First-principles data

crystal	symmetry	functional	result	expt.
CuHgSBr	Pmma, No. 51	r²SCAN+D4	density 6.60 g/cm³; energy above competing phases 26 meV/atom	CuHgSBr (orthorhombic): density 6.57 g/cm³ (298 K)
double perovskite NaLa2RuO6	-	GGA-PBE	density 6.04 g/cm³; energy above competing phases -17 meV/atom; cohesive energy 5.88 eV/atom	-